Computed values

Sc4RhPt3 (P4/mmm, #123) was studied in DFT (r2SCAN), where its ⟨q_Bader⟩(Sc) equals 1.66 e, its ⟨q_Bader⟩(Rh) equals -1.41 e and its ⟨q_Bader⟩(Pt) equals -1.74 e.
Rb2LiSn4 (P-1) was studied in DFT (r2SCAN), where its ⟨q_Bader⟩(Rb) equals 0.75 e, its ⟨q_Bader⟩(Li) equals 0.86 e and its ⟨q_Bader⟩(Sn) equals -0.59 e.
YCu2Zn2 (P4/nmm, #129) was studied in DFT (r2SCAN), where its ⟨q_Bader⟩(Y) equals 1.73 e, its ⟨q_Bader⟩(Cu) equals -0.59 e and its ⟨q_Bader⟩(Zn) equals -0.28 e.
Y2Pd5In (I4mm, #107) was studied in DFT (r2SCAN), where its ⟨q_Bader⟩(Y) equals 1.73 e, its ⟨q_Bader⟩(Pd) equals -0.74 e and its ⟨q_Bader⟩(In) equals 0.25 e.